Simulation summary

layered perovskite Sr$_{2}$RuO$_{4}$ (space group I4/mmm), at 5 gigapascals; MS2; near-Fermi-level density of states (DOS, window half-width ≈ 0.2 eV): 0.481 states/eV per atom
Eu2BiSb2 (space group Immm), +2% uniaxial strain along [010], other dimensions held; PBEsol; near-Fermi-level density of states (DOS, window half-width ≈ 0.2 eV): 2.102 states/eV per atom; spin polarization near E$_{F}$: 84.09 %; max. atomic spin moment m$_{s}$: 6.518 μB; E(ε) − E(0): 3.004 meV atom⁻¹; σ (uniaxial, tension positive): 1.717 GPa
orthorhombic TaVGe (space group Imma); PBEsol; near-Fermi-level density of states (DOS, window half-width ≈ 0.2 eV): 0.719 states/eV per atom; G$_{VRH}$: 91.44 GPa; Young's modulus (Voigt–Reuss–Hill average): 238.8 GPa; ν (Hill average): 0.306; v$_{L}$ (polycrystal): 5.343 km s⁻¹; shear sound speed (polycrystalline): 2.827 km s⁻¹
tetragonal La$_{2}$InO$_{2}$ (space group I4/mmm), (001) plane strained biaxially by +1.6%; LDA (remark: doubtful: the average over energy may be far from the value at the Fermi level itself, and can even change the other way); near-Fermi-level density of states (DOS, window half-width ≈ 0.2 eV): 0.945 states/eV per atom
Ga2AlN2P (space group P3m1), at 15 GPa; PBEsol; near-Fermi-level density of states (DOS, window half-width ≈ 0.2 eV): 0.126 states/eV per atom
tetragonal Hf$_{4}$ZnIn$_{3}$ (space group I4/mmm); BEEF-vdW; near-Fermi-level density of states (DOS, window half-width ≈ 0.2 eV): 0.728 states/eV per atom
orthorhombic ordered Hf$_{0.5}$ZrTi$_{0.5}$N (space group Amm2); HSE06; near-Fermi-level density of states (DOS, window half-width ≈ 0.2 eV): 0.344 states/eV per atom
trigonal IrAlCoCu (space group P3m1); LDA; near-Fermi-level density of states (DOS, window half-width ≈ 0.2 eV): 0.929 states/eV per atom; average v$_{F}$: 2.182 10⁵ m/s; spin polarization near E$_{F}$: 18.70 %; max. atomic spin moment m$_{s}$: 0.548 μB
orthorhombic La$_{4}$CoBiSb (space group Amm2); r2SCAN; near-Fermi-level density of states (DOS, window half-width ≈ 0.2 eV): 0.660 states/eV per atom
monoclinic Ba$_{2}$Pt$_{2}$Au$_{2}$BiAsSb$_{2}$ (space group Pm); r2SCAN; near-Fermi-level density of states (DOS, window half-width ≈ 0.2 eV): 0.329 states/eV per atom
tetragonal ordered NiWSi$_{1.5}$Ge$_{0.5}$ (space group P4mm); HSE06; near-Fermi-level density of states (DOS, window half-width ≈ 0.2 eV): 0.486 states/eV per atom
MoRu2Ni (space group P4/mmm), +1.6% uniaxial strain along [100]; HSE06; near-Fermi-level density of states (DOS, window half-width ≈ 0.2 eV): 0.391 states/eV per atom; average v$_{F}$: 7.176 10⁵ m/s
orthorhombic Co$_{2}$C (space group Pnnm), [001] axis strained uniaxially by +1.6%; LDA; near-Fermi-level density of states (DOS, window half-width ≈ 0.2 eV): 0.943 states/eV per atom
orthorhombic P$_{2}$S$_{2}$Se (space group Immm); PBEsol; near-Fermi-level density of states (DOS, window half-width ≈ 0.2 eV): 0.269 states/eV per atom
Y4PtAl3 (space group Pmm2), -4.5% biaxial strain in the (010) plane, other dimensions held; r2SCAN; near-Fermi-level density of states (DOS, window half-width ≈ 0.2 eV): 0.749 states/eV per atom; E(ε) − E(0): 55.22 meV atom⁻¹; mean in-plane normal stress in the tension-positive convention: -8.990 GPa
TiRh4Al5 (space group P4/mmm), -2.25% biaxial strain in the (001) plane; MS-B86bl; near-Fermi-level density of states (DOS, window half-width ≈ 0.2 eV): 0.281 states/eV per atom; E(ε) − E(0): 11.38 meV atom⁻¹; mean in-plane normal stress in the tension-positive convention: -5.970 GPa
cubic LaTiO$_{3}$; PBEsol; near-Fermi-level density of states (DOS, window half-width ≈ 0.2 eV): 0.396 states/eV per atom
orthorhombic Hf$_{2}$MoCoIr$_{2}$Si$_{3}$ (space group Amm2); PBEsol; near-Fermi-level density of states (DOS, window half-width ≈ 0.2 eV): 0.648 states/eV per atom; spin polarization near E$_{F}$: 1.29 %; max. atomic spin moment m$_{s}$: 0.157 μB
hexagonal PtMo$_{2}$Se$_{2}$Te$_{4}$ (space group P-6m2), biaxially strained by +2% in the (0001) plane, cell otherwise fixed; MS-PBEl; near-Fermi-level density of states (DOS, window half-width ≈ 0.2 eV): 0.346 states/eV per atom
tetragonal Au$_{5}$Zn$_{4}$Pb (space group P4/mmm), in the Au$_{5}$Zn$_{4}$Ge lattice; vdW-DF3-opt2; near-Fermi-level density of states (DOS, window half-width ≈ 0.2 eV): 0.264 states/eV per atom
Ag2Cu2Zn (space group R-3m); HSE06; near-Fermi-level density of states (DOS, window half-width ≈ 0.2 eV): 0.257 states/eV per atom
orthorhombic NiPt$_{2}$AgAl$_{4}$ (space group Pmmm); mBEEF; near-Fermi-level density of states (DOS, window half-width ≈ 0.2 eV): 0.281 states/eV per atom
orthorhombic WMoRuNi (space group Pmm2), [010] axis strained by +1.6%, remaining dimensions unchanged; AM05; near-Fermi-level density of states (DOS, window half-width ≈ 0.2 eV): 0.969 states/eV per atom; average v$_{F}$: 3.463 10⁵ m/s; E(ε) − E(0): 5.513 meV atom⁻¹; σ (uniaxial, tension positive): 7.830 GPa
monoclinic ordered MoNiGe$_{1.5}$Si$_{0.5}$ (space group Pm); LDA; near-Fermi-level density of states (DOS, window half-width ≈ 0.2 eV): 0.628 states/eV per atom